DFT results

With DFT-r2SCAN, we obtain for a neutral native Ge interstitial in SrAg₂GaGe (space group I4mm) (25-atom cell) a DOS near EF (about ±0.4 eV) of 0.318 states/eV per atom.
With DFT-HSE06, we obtain for a neutral Ir antisite on the Co site (site 2 of 2) in IrCo₆Ni (space group P6̄m2) (24-atom cell) (remark: doubtful: the run may have ended in a false, metastable or unconverged electronic or spin state) a DOS near EF (about ±0.4 eV) of 0.338 states/eV per atom, a spin polarization near EF of -25.56 %, a net magnetic moment of the simulation cell (spin only) of 38.3 Bohr magnetons and a maximum spin magnetic moment on a single atom of 2.147 Bohr magnetons.